Calculated properties

| formula | space group | system | method | remark | result |
|---|---|---|---|---|---|
| Sc4AsTe4 | I4/m | - | DFT (r2SCAN) | - | volume 27 Å³/atom |
| InSH | Pm | +2% strain along [001], no Poisson relaxation | PET-MAD-S 1.6+D3(BJ) (machine-learned potential) | doubtful | energy relative to the unstrained cell 1.538 meV/atom; uniaxial stress, positive in tension 1.161 GPa |